First-principles data

In5Au2Zr4 in P2/m, monoclinic by r2SCAN → mean Bader basin volume (Zr) 16.8 Å³, mean Bader basin volume (Au) 23.1 Å³, mean Bader basin volume (In) 24.2 Å³
Ag2Mg5La3 in P4/mbm, tetragonal by r2SCAN → mean Bader basin volume (La) 30.1 Å³, mean Bader basin volume (Mg) 18.3 Å³, mean Bader basin volume (Ag) 42.7 Å³